Computed values

crystal, system, functional, remark, result
gas-phase dissociative electron attachment e⁻ + Mo(NtBu)H2 → Mo(NtBu)H + H⁻, -, ωB97M-V//ωB97X-D3(BJ), not checked against measurements, thermodynamic threshold (T = 0 K) 2.08 eV
amorphous InGaZnO4 (a-InGaZnO4), "O atom (bonded to 1 In, 1 Ga and 1 Zn at 1.83 to 2.18 Å), defect-free quenched configuration #1", HSE06 on r2SCAN geometries, such values missed their lab check; a learned potential made the glass, ¹⁷O quadrupole coupling constant (C_Q) 2.87 MHz
W((CH3)3CN)2(N(CH3)2)2 adsorbed on W(110), -, rev-vdW-DF2, -, "ΔE_ZPE,ads -0.04 eV; Bader charge on the adsorbate (net) -1.26 e; ΔWF on adsorption, 1.78 nm² per adsorbate -1.33 eV; wavenumber of the stiffest harmonic adsorbate mode 3110 1/cm"
"trimethylsilylated α-cristobalite SiO2(101) (2.4 OSiMe3/nm², 2.4 OH/nm²)", "O atom (in C5H2F6O2; bonded to H and C; donating an H bond to O) of reacted hexafluoroacetylacetone (enol) (turned into C6H5F6O2 (with CH3 from the slab, on Si)), adsorbate coverage of 0.61 per nm²", HSE06 ΔSCF on r2SCAN+rVV10 geometries, not checked against measurements; one of several forms of this termination; other products may be lower, core-level O 1s binding-energy shift (relative to O bonded to H and C in gaseous Hhfac) -2.15 eV
amorphous In-Zn oxide (In:Zn = 1:1), "In atom (bonded to 6 O; 3.83 Å from the defect) at interstitial H (charge +1; as a hydroxyl; nearest metals Zn at 2.4 Å, In at 2.5 Å, Zn at 2.6 Å, In at 2.7 Å and Zn at 2.7 Å)", DFT-r2SCAN, "such values missed their lab check, which had only other elements; a learned potential made the glass; includes a lasting rearrangement of the glass; the sign means little, as η is near 1", ¹¹⁵In nuclear quadrupole coupling constant (C_Q) 189 MHz; quadrupole asymmetry parameter η 0.90
aqueous cleavage of the Si-H bond of Si(SiH3)3-H (a cluster model of silicon) by water (helped by F⁻), "3 additional explicit water molecules, 1 M etchant, associative mechanism", PBE0-D3(BJ)/SMD//B3LYP-D4, this method missed its lab check; the change with temperature is unreliable, base-10 logarithm of the per-bond Eyring rate in s⁻¹ at 80 °C and an etchant concentration of 1 mol L⁻¹ -8.3
polar orthorhombic (Pca21) HfO2 with Y on 6.25% of the cation sites and F on 3.12% of the anion sites, "stress-free, one quasi-random Hf30Y2O62F2 cell, single domain, axis 1 the long one and 3 along the polarization as counted from fluorite", DFT-r2SCAN, not checked against measurements, "d33 -1.6 pm/V; d31 -3.6 pm/V; d32 -1.7 pm/V; d15 -3.4 pm/V; d24 6.5 pm/V; d33,f of a substrate-clamped film along the c axis -3.16 pm/V"
"Pt(MeCp)Me3 adsorbed on fluorinated monoclinic HfO2(001), with 7.6 bridging F per nm²", "non-dissociative adsorption, θ = 0.95 nm⁻²", r2SCAN+rVV10, "one of several forms of this termination; the surface is metastable, as it has a lower form", "deformation energy of the surface 0.23 eV; energy cost of distorting the adsorbate from its free geometry to its adsorbed geometry 0.14 eV; interaction term of the adsorption energy, with adsorbate and surface in their deformed geometries -1.32 eV; E_c^nl contribution to E_ads -0.58 eV"
gas-phase dissociative electron attachment e⁻ + AlMe3(NCMe) → AlMe2(NCMe) + CH3⁻, NCMe: acetonitrile, PBE0-D3(BJ)//ωB97X-D3(BJ), not checked against measurements, thermodynamic threshold (T = 0 K) 3.04 eV
1L-NbOCl2 in the NbOI2-type phase, "at +2% strain along the metal-oxygen chain axis with the other axis held, relaxed from a polar start", r2SCAN+rVV10, this method missed its lab check, polar displacement of the metals along the metal-oxygen chain axis 0.181 Å
bare Ru(0001) versus amorphous Al2O3 with 7.2 OH per nm², "initial uptake of tetrakis(dimethylamido)titanium with no inhibitor, precursor at 10 Pa", transition-state theory on r2SCAN+rVV10 (no better than guessing on published processes), "this method missed its lab check on sticking probabilities; first steps on ideal surfaces, not a film's selectivity; one patch of a glass that a learned potential made; the limits are for a further step that takes 1 s or no time; the slab has a lower form; this approach missed its lab check on selectivity; uptake on Ru(0001) may be too high", "lower bound on the uptake rate on Ru(0001) relative to that on Al2O3 at 350 °C, as log10 0.0; upper limit of the common logarithm of the uptake rate on Ru(0001) divided by that on Al2O3, 350 °C 1.1"
"NH3 on CsCl-structured RuSi(110), mixed Ru/Si termination", -, detailed balance with unit sticking on rev-vdW-DF2, this method missed its lab check on binding energies, base-10 logarithm of the desorption rate constant in s⁻¹ at 200 °C 5.8; base-10 logarithm of the desorption rate constant in s⁻¹ at 300 °C 7.4; base-10 logarithm of the desorption rate constant in s⁻¹ at 400 °C 8.5
Sm-doped polar orthorhombic Hf0.5Zr0.5O2 (Pca2₁) with Sm on 6.25% of cation sites and charge-compensating vacancies on 1.56% of O sites, "cell and ions relaxed to zero stress, single Hf15Zr15Sm2O63 SQS cell", r2SCAN+rVV10, -, O effective coordination number 3.4; mean bond distance of O to its bonded neighbours 2.141 Å
Al/Co-terminated CoAl(110) with adsorbed CH3C(N)N, -, RPBE//rev-vdW-DF2, the same calculation in rev-vdW-DF2 missed its lab check, formation energy w.r.t. CH4(g) + NH3(g) + H2(g) 3.25 eV
Mo(110) (clean surface), "C atom (bonded to O and Ru, and to 3 Mo of the surface) of intact adsorbed RuCpEt(CO)2, adsorbate coverage of 0.89 per nm²", r2SCAN+rVV10, -, C–O bond length 1.34 Å; C–Ru bond length 2.05 Å; closest C–Mo contact distance to the surface 2.05 Å; d_max(C–Mo) to the surface 2.38 Å; vertical offset Δz from the highest non-H atom of the pre-adsorption surface 1.4 Å
two-atom system of uncharged Li and Te in free space, "lowest-energy state found, zero impact parameter, as a function of c.m. collision energy", scalar-relativistic ωB97M-V, not checked against measurements, r_min at 1 eV 1.704 Å; r_min at 3 eV 1.573 Å; r_min at 10 eV 1.329 Å; r_min at 30 eV 1.045 Å; r_min at 100 eV 0.766 Å; r_min at 300 eV 0.542 Å
CH3CH(CH2)CH3* on Al-terminated θ-CuAl2(001), 1.46 nm² surface supercell, rev-vdW-DF2, not checked against measurements; lies above a mixture of thinner and denser layers in rev-vdW-DF2, "adsorbate formation energy averaged over the layer, 2.1 nm⁻², with chemical potentials set by CH4(g) and H2(g) 1.94 eV"
oxygen interstitial (O_i) in a-In-Ga-Zn-O with In:Ga:Zn = 4:1:1, -, DFT-HSE06, "a learned potential made the glass; not checked against measurements, and a related check on crystals missed", "transition energy E(0/-2), standard deviation over sites 0.25 eV; RMS deviation of E(0/-2) − E_V from its site average 0.23 eV"
single interstitial La atom in a-AlN, "charge state +1, averaged over cells", HSE06 on r2SCAN geometries, not checked against measurements; a learned potential made the glass; a lower path may be missing, "E_m (10 Å, from lowest-energy site) 4.83 eV"
an isolated pair of neutral Rb and Xe atoms, "lowest electronic state found, head-on collision, by centre-of-mass energy", scalar-relativistic Hartree-Fock, not checked against measurements, r_min at 1000 eV 0.704 Å; r_min at 3000 eV 0.4929 Å
reaction Ir(cyclo[CCH2CH2CHCHCH2CH2CH])(MeCp)* → Ir(MeCp)* + cyclo[CCH2CH2CHCHCH2CH2CH]* on Ir(111), -, optB88-vdW//rev-vdW-DF2, this method puts whole depositions too far uphill, ΔE_r (each adsorbed species calculated separately) 0.09 eV
the gas-phase dissociation PH2Cl → PHCl + H, -, CCSD(T)//ωB97X-D3(BJ), not checked against measurements, energy required to break the bond at T = 0 K 3.26 eV
zircon (ZrSiO4), "Vac_Zr center, charge -3, spin 1/2, about Cs symmetry, nucleus: Zr with 8 O at 2.10 to 2.31 Å, 4.22 Å from the atom with the most spin", DD-PBE0 on HSE06 geometries, this charge is never the stable one; the state is in doubt; the isotropic part is numerically unsure by about 3 MHz; the isotropic part lacks core polarization, ⁹¹Zr Fermi contact term A_iso 0.92 MHz
gaseous CrO2Cl⁺, "singlet, cation of: chlorodioxochromium", ωB97X-D3(BJ), -, harmonic vibrational frequency of mode 1 of 6 (ascending order) 223 1/cm; harmonic vibrational frequency of mode 2 of 6 (ascending order) 250 1/cm; harmonic vibrational frequency of mode 3 of 6 (ascending order) 429 1/cm; harmonic vibrational frequency of mode 4 of 6 (ascending order) 580 1/cm; harmonic vibrational frequency of mode 5 of 6 (ascending order) 1172 1/cm; harmonic vibrational frequency of mode 6 of 6 (ascending order) 1198 1/cm